DFT results

When AcP (Fm-3m) is calculated with r2SCAN+rVV10, the density is 6.88 g/cm³, the energy above competing phases is -246 meV/atom and the cohesive energy is 5.44 eV/atom.